First-principles data

With HSEsol, we obtain for MgP4 in P21/c a computed band gap of 1.05 eV. With DFT-r2SCAN, we obtain for cubic sodium perchlorate a computed band gap of 5.29 eV. As measured, RbCl (Fm-3m) has a band gap of 8.2 eV (rocksalt, 80 K, direct, Γ15(3/2)-Γ1 interband threshold, optical absorption). Calculations on rock-salt RbCl in Fm-3m with DFT-HSE06 yield a computed band gap of 6.35 eV. Calculations on U4Li3O12 in P312 with DFT-r2SCAN yield a computed band gap of 0.48 eV. With DD-r²SCANH, we obtain for scandium(III) hydroxide in R-3 a computed band gap of 8.97 eV. Calculations on SrZnSbH in Cm with DFT-HSE06 yield a computed band gap of 1.78 eV. Calculations on BiGeTaO6 in P-42_1m with r²SCAN+rVV10 yield a computed band gap of 2.75 eV. Calculations on BaCS3 in Pnma with DFT-HSE06 yield a computed band gap of 1.94 eV. With DD-r²SCANH with spin-orbit coupling, we obtain for CuLiO in I4/mmm a computed band gap of 2.67 eV. With DFT-r2SCAN, we obtain for Sn2Ga4Mn6Ca in Amm2 a computed band gap of 0.00 eV. With DFT-HSE06, we obtain for TlI7 in Pbam a computed band gap of 1.35 eV. With r²SCANh, we obtain for scotlandite (lead(II) sulfite) a computed band gap of 4.43 eV. With DFT-r2SCAN, we obtain for ZnIr2La2 in Immm a computed band gap of 0.00 eV. With DFT-HSE06, we obtain for FeMnRb3Se4 in Cmm2 a computed band gap of 2.07 eV. With GW (G0W0 from r²SCAN), we obtain for AlO(OH) in P212121 a computed band gap of 9.53 eV. Calculations on LiH5TeO6 in P1 with r²SCAN+rVV10 yield a computed band gap of 4.01 eV.